DFT results

At the HSE06+D3 level, a 2D form of trigonal Al2Si2P3Br3 (P31m) (4-layer stack) shows a cleavage energy Ecl of 0.17 J/m^2.
At the r2SCAN meta-GGA level, a platinum substitutional on silver in tetragonal Ag2CdSiSe4 (I-42m) (site fraction 1/8) (remark: doubtful) shows a M_tot per cell of 0.332 μB and a highest spin moment of any atom of 0.149 μB.
According to r2SCAN+D3(BJ)-ATM, a neutral sulfur-on-selenium antisite in monoclinic SnPtS3Se (Cm) (pure-element reservoirs, 36-atom supercell) has a defect formation enthalpy ΔHf of -0.26 eV.
At the HSE06 hybrid DFT level, a rhombohedral ScHfP2(11-20) slab (R-3m) (12.9-Å-thick slab) (remark: doubtful: it includes the strain energy of another functional's geometry) shows a surface energy per unit area of 1.71 J/m^2.
At the HISS level, tetragonal Cu8In (I4/mmm) shows a DOS within ~0.2 eV of EF of 0.224 states/eV per atom.
At the HSE06 hybrid DFT level, a neutral silicon vacancy defect (site 1 of 2) in orthorhombic TiSi3C4 (Amm2) (pure-element reservoirs, 64-atom supercell) (remark: doubtful: it includes the strain energy of another functional's geometry) shows a defect formation enthalpy ΔHf of 5.01 eV.
According to HSE06 hybrid DFT, the (110) surface of TiSnS2Se2 (Imm2) (5.1 Å film) (remark: doubtful: this k-mesh is coarse for a metal) has a work function φ of 4.93 eV.
At the LAK level, triclinic RbCdInI5Br (P1) (remark: doubtful: it includes the strain energy of another functional's geometry) shows a formation energy referenced to the P312 phases of RbCdInBr6 and RbCdInI6 of -2.397 meV atom⁻¹.
At the DFT (PBEsol) level, La3MnRu5Sb6 (Cmm2) (close pair) (remark: doubtful: the cell, or its vacuum, may be too small for this result) shows an energy of the pair relative to the two isolated defects of 0.066 eV.
According to HSE06 hybrid DFT, AgIn2 (Fm-3m) (remark: doubtful) has a DOS within ~0.4 eV of EF of 0.312 states/eV per atom.
According to r2SCAN meta-GGA, the (100) surface of Cd2STe (Pmn21) (8.7 Å film) has a surface energy per unit area of 0.31 J/m^2.
At the DFT (PBEsol) level, a trigonal MgCrF6(11-20) slab (P312) (7.2-Å-thick slab) shows a DOS within ~0.2 eV of EF of 0.576 states/eV per atom, a spin polarization P close to the Fermi level of 91.81 % and a highest spin moment of any atom of 1.860 μB.
At the SevenNet-0 (machine-learned potential) level, a neutral oxygen vacancy defect (site 7 of 8) in monoclinic Cd3Ga2GeO8 (Cm) (pure-element reservoirs, 28-atom supercell) shows a defect formation enthalpy ΔHf of 4.10 eV.
According to N12-SX, trigonal YInSe3 (P3m1) has a calculated VBM–CBM gap of 1.52 eV.
According to DFT (PBEsol), trigonal Sr3HfAl2O9 (P-3m1) has a compression modulus of 161 GPa.
At the MS-B86bl level, a copper substitutional on nickel in orthorhombic CaNi2O5 (Cmcm) (25% Cu-doped) (remark: not the ground state) shows a DOS within ~0.4 eV of EF of 0.296 states/eV per atom, a spin polarization P close to the Fermi level of -12.02 % and a highest spin moment of any atom of 1.175 μB.
At the r2SCAN+rVV10 level, orthorhombic Lu2Cr2CSi2 (Fmmm) shows a volume of 15.1 Å^3/atom.
According to PBEsol+U, a vanadium substitutional on iron in orthorhombic CaFeGaO4 (Cmcm) (site fraction 1/6) has a calculated max. energy gap near EF of 1.515 eV and a calculated HOMO-LUMO energy gap ΔEHL of 0.000 eV.
At the GAM level, a hexagonal ScAgGa(11-20) slab (P63/mmc) (4.4-Å-thick slab) shows a work function φ of 3.87 eV.
According to r2SCAN meta-GGA, Pb substituting for Ga in MnCu2Ga (P4/mmm) (1 in 8) has a substitutional energy of 1.58 eV.
According to r2SCAN meta-GGA, a tetragonal V4MoPt5(110) slab (P4/mmm) (7.6-Å-thick slab) has a DOS within ~0.2 eV of EF of 1.086 states/eV per atom.
According to DFT (PBEsol), a tetragonal ordered Ga0.2Al0.8As0.8Sb0.2(100) slab (I-4m2) (4.1-Å-thick slab) has an E_vac − E_VBM of 5.07 eV.
At the HISS+SOC level, a beta-RbSiH3(010) slab (13.4-Å-thick slab) shows an EA of 1.23 eV.
According to vdW-DF3-opt1, the (110) surface of MgZrIrAl (F-43m) (4.5 Å film) has a work function φ of 3.93 eV.
At the r2SCAN meta-GGA level, a tetragonal CeRu4Sn6(001) slab (I-42m) (14.6-Å-thick slab) shows an average distance from each atom to its closest neighbor of 2.616 Å, a distance between the top and bottom atomic planes of the slab of 13.66 Å and a minimum nearest-neighbour distance of 2.539 Å.
At the r2SCAN+rVV10 level, a copper substitutional on hafnium in monoclinic HfSe3 (P21/m) (site fraction 1/8) shows a substitutional energy of 5.67 eV.
According to rev-vdW-DF2, tetragonal Pd4Au4Ag (I4/mmm) has a DOS within ~0.2 eV of EF of 0.641 states/eV per atom.
At the HSE06 hybrid DFT level, Sc5HfZn6 (Cmmm) (remark: doubtful: it includes the strain energy of another functional's geometry) shows a formation energy of -0.35 eV atom⁻¹.
According to r2SCAN meta-GGA, orthorhombic BaAu2SnSe4 (I222) has a formation energy of -0.83 eV atom⁻¹.
At the r2SCAN meta-GGA level, a neutral nickel vacancy defect in hexagonal YNi3AlB (P6/mmm) (pure-element reservoirs, 36-atom supercell) shows a defect formation enthalpy ΔHf of 2.06 eV.
According to DFT (PBEsol), hexagonal NbRuSi (P-62m) has a volume of 14.5 Å^3/atom.
At the DFT-LDA level, a 2D form of hexagonal Ni2SnTe2 (P63/mmc) (3-layer stack) shows a work function φ of 5.07 eV.